Compound & Symmetry & Case & Functional & Result \\
\hline
KLaNBr & R3m & (11-20)-plane biaxial strain: +1.6% & PET-OMat-S+D3(BJ) (machine-learned potential) & E_strain 2.998 meV/atom; average in-plane normal stress (+ tensile, − compressive) 1.207 GPa \\
Pb5SSeTe3 & I4mm & -1.6% uniaxial strain along [001] & DFT-LDA & E_strain 3.137 meV/atom; tension-positive uniaxial stress -2.290 GPa \\